Simulation summary

silver mercury lead telluride (Ag2HgPbTe4) (I-42m) | HSEsol | density of states within about 0.2 eV of the Fermi energy 0.070 states/eV per atom
HfSTe (R-3m) | vdW-DF-cx | density of states within about 0.2 eV of the Fermi energy 0.215 states/eV per atom
Al2B3As3Sb2 (Imm2), at 16 GPa | r2SCAN (remark: doubtful: the k-mesh, or the interpolation on it, may be too coarse) | density of states within about 0.2 eV of the Fermi energy 0.172 states/eV per atom
ZrIr2In (Fm-3m) | PBEsol+SOC | density of states within about 0.2 eV of the Fermi energy 0.886 states/eV per atom | Fermi-surface average of vF 2.891 10⁵ m/s
intermetallic W3Rh (Pm-3n) | WC | density of states within about 0.2 eV of the Fermi energy 1.119 states/eV per atom
intermetallic Ti2AgPdGa2 (P-6m2), at 12 GPa | LDA | density of states within about 0.2 eV of the Fermi energy 0.692 states/eV per atom
intermetallic CoNi3Fe2 (P2/m) | r2SCAN | density of states within about 0.2 eV of the Fermi energy 0.565 states/eV per atom | near-EF spin polarization -51.24 % | maximum local spin moment 3.015 μ_B
intermetallic TiZn6Rh (Fm-3m) | PBEsol (remark: doubtful) | density of states within about 0.2 eV of the Fermi energy 0.664 states/eV per atom